First-principles data

GGA-PBEsol run on monoclinic (P21/c) HfO2 with Ti on 6.25% of the cation sites, clamped to the polar phase's (111) plane at -2% biaxial strain, in its own lowest orientation, one quasi-random Hf30Ti2O64 cell (remark: not checked against measurements; the monoclinic phase is strongly distorted) finished: total energy difference with respect to the Pca2_1 ferroelectric film = -10.5 meV per formula unit
r2SCAN+rVV10 run on monoclinic P21/c Hf0.5Zr0.5O2 with 12.5% cation-site Ga doping and 3.12% of O sites vacant for charge compensation, epitaxially strained to the (001) plane of the polar phase at +2% biaxial strain, in its own lowest-energy orientation, single Hf14Zr14Ga4O62 SQS (remark: not checked against measurements; the polar phase is strongly distorted) finished: total energy difference with respect to the Pca2_1 ferroelectric film = -61.6 meV per formula unit
GGA-PBEsol run on vacancy-compensated Y-doped Hf0.5Zr0.5O2 in the antipolar Pbca structure, 12.5% Y on cation sites, 3.12% V_O on O sites, epitaxially strained to the (111) plane of the polar phase at +2% biaxial strain, in its own lowest-energy orientation, single Hf14Zr14Y4O62 SQS (remark: not checked against measurements; the polar phase is strongly distorted) finished: total energy difference with respect to the Pca2_1 ferroelectric film = -7.6 meV per formula unit
r²SCAN run on monoclinic P21/c HfO2 with 6.25% cation-site Nd doping and 1.56% of O sites vacant for charge compensation, epitaxially strained to the (001) plane of the polar phase at 0% biaxial strain, in its own lowest-energy orientation, single Hf30Nd2O63 SQS (remark: not checked against measurements) finished: total energy difference with respect to the Pca2_1 ferroelectric film = -29.7 meV per formula unit
r²SCAN run on tetragonal (P42/nmc) Hf0.5Zr0.5O2 with Ba on 3.12% of the cation sites and compensating vacancies on 1.56% of the O sites, clamped to the polar phase's (001) plane at -3% biaxial strain, in its own lowest orientation, one quasi-random Zr16Hf15BaO63 cell (remark: the same calculation in r2SCAN+rVV10 missed its lab check; the tetragonal cell is distorted, and is tetragonal only on average) finished: total energy difference with respect to the Pca2_1 ferroelectric film = 18.5 meV per formula unit
GGA-PBEsol run on tetragonal (P42/nmc) ZrO2 with Sn on 6.25% of the cation sites, clamped to the polar phase's (111) plane at 0% biaxial strain, in its own lowest orientation, one quasi-random Zr30Sn2O64 cell (remark: the same calculation in r2SCAN+rVV10 missed its lab check) finished: total energy difference with respect to the Pca2_1 ferroelectric film = 24.7 meV per formula unit
LDA run on P21/c ZrO2 with 12.5% of the cations replaced by Ti, epitaxially strained to the (001) plane of the polar phase at 0% biaxial strain, in its own lowest-energy orientation, single Zr28Ti4O64 SQS (remark: not checked against measurements) finished: total energy difference with respect to the Pca2_1 ferroelectric film = -41.6 meV per formula unit
LDA run on O-deficient, N-doped tetragonal ZrO2 (P42/nmc) with 3.12% N on anion sites and 1.56% compensating vacancies on O sites, epitaxially matched to polar-phase (111) at +2% in-plane biaxial strain, oriented to minimize its own energy, Zr32O61N2 cell (remark: the same calculation in r2SCAN+rVV10 missed its lab check; the tetragonal cell is distorted, and is tetragonal only on average) finished: total energy difference with respect to the Pca2_1 ferroelectric film = -5.7 meV per formula unit
GGA-PBEsol run on vacancy-compensated Sc-doped HfO2 in the antipolar Pbca structure, 6.25% Sc on cation sites, 1.56% V_O on O sites, epitaxially strained to the (111) plane of the polar phase at +1% biaxial strain, in its own lowest-energy orientation, single Hf30Sc2O63 SQS (remark: not checked against measurements) finished: total energy difference with respect to the Pca2_1 ferroelectric film = -6.6 meV per formula unit
LDA run on tin-doped Hf0.5Zr0.5O2, antipolar orthorhombic phase (Pbca), dopant concentration 6.25% of cation sites, epitaxially strained to the (111) plane of the polar phase at +2% biaxial strain, in its own lowest-energy orientation, single Hf15Zr15Sn2O64 SQS (remark: not checked against measurements) finished: total energy difference with respect to the Pca2_1 ferroelectric film = -1.9 meV per formula unit
r²SCAN run on vacancy-compensated Be-doped HfO2 in the antipolar Pbca structure, 3.12% Be on cation sites, 1.56% V_O on O sites, epitaxially strained to the (001) plane of the polar phase at +2% biaxial strain, in its own lowest-energy orientation, single Hf31BeO63 SQS (remark: not checked against measurements) finished: total energy difference with respect to the Pca2_1 ferroelectric film = 0.5 meV per formula unit
LDA run on polar orthorhombic (Pca21) ZrO2 with La on 6.25% of the cation sites and Ta on 6.25% of the cation sites, clamped to the polar phase's (001) plane at +2% biaxial strain, in its own lowest orientation, one quasi-random Zr28La2Ta2O64 cell (remark: not checked against measurements) finished: total energy difference with respect to the Pca2_1 ferroelectric film = -8.6 meV per formula unit